Calculated properties

Al1 N1 (space group P63mc), Mg_i at the core of the mixed threading dislocation with b = 1/3⟨11-23⟩, 1/3⟨11-23⟩(1-100) slip system, dislocation line along [0001], lowest-energy core configuration found, 1 defect per 10.0 Å of dislocation length by DFT (r2SCAN) -> shortest interatomic distance to Mg at the core in charge state 0 2.09 Å, Löwdin charge on Mg at the dislocation core in charge state 0 1.63 e, core-centre distance of the minimum-energy site, charge 0 3.5 Å, excess Voronoi volume, in the undecorated dislocation core, of the lowest-energy site for defect charge 0 9.5 %